DFT results

MnCo2PdNi4 in Pmmm, No. 47 by MACE-MPA-0 (machine-learned potential) -> B_0 176 GPa
Au8Ba2Bi3Sb in Pm, No. 6 by PET-MAD-S 1.6 (machine-learned potential) (remark: doubtful: it relaxed to a cell whose proportions differ from the given one's by over 8%) -> B_0 50 GPa